DFT results

Compound  Space group  System  Method  Remark  Result
rhombohedral Ba$_{3}$Ni$_{2}$O$_{6}$  R$\bar{3}$c, No. 167  temperature: 300  Boltzmann equation in r²SCAN+U  without scattering by spins  average lattice thermal conductivity at 300 K (r2SCAN+U) 3.18 W/(m·K); lowest directional κ$_{L}$ at 300 K (r2SCAN+U, phonon BTE) 3.11 W/(m·K); lattice thermal conductivity anisotropy κ$_{max}$/κ$_{min}$ at 300 K (r2SCAN+U, BTE) 1.06
tetragonal TaW$_{2}$Si$_{5}$  P4/mmm, No. 123  -  r2SCAN  -  cell volume per atom 13.9 A^3/atom
tetragonal BaAu$_{2}$Ge$_{2}$  I4/mmm, No. 139  -  r2SCAN  -  magnetization M 0.00 Bohr magnetons per atom
AlZr6N8  Fm-3m  (100) surface  r2SCAN  -  surface formation energy 1.48 J/m2
orthorhombic Ca$_{2}$Ir$_{2}$In  Immm, No. 71  -  PBEsol  -  bulk modulus B$_{0}$ 92 GPa
rhombohedral Cu$_{3}$VSeS$_{3}$  R3m, No. 160  temperature: 300, grain: 50  r²SCAN+rVV10  -  r2SCAN BTE lattice thermal conductivity along c at 300 K 11.58 W/(m·K); r²SCAN+vdW ratio κ$_{ph}$(50 nm grains)/κ$_{ph}$(bulk) at 300 K 30 %
hexagonal Re$_{2}$RuIr  P$\bar{6}$m2, No. 187  -  r2SCAN  -  magnetization M 0.00 Bohr magnetons per atom
RhPt2  P-3m1  (0001) surface  r²SCAN+D3  -  electron work function 5.33 eV